{"formula": "alpha-boron oxide", "case": "at 300 K", "xc": "r2SCAN", "κ_ph ∥ a [W/m-K]": 11, "lattice thermal conductivity along the b axis [W/m-K]": 11, "κ_ph ∥ c [W/m-K]": 4.9, "experimental value": "B2O3 (amorphous): thermal conductivity 0.58 W/(m K) (300 K), thermal conductivity 0.52 W/(m K) (298 K, hot-wire)"}
{"formula": "monoclinic CuMgInTe3", "sg": "Cm, no. 8", "case": "conduction-band electrons", "xc": "HSE06 + SOC", "thermopower at 300 K for a doping level of 1e+18 cm⁻³ [μV/K]": -248, "thermopower at 300 K for a doping level of 1e+19 cm⁻³ [μV/K]": -114, "thermopower at 300 K for a doping level of 1e+20 cm⁻³ [μV/K]": -69}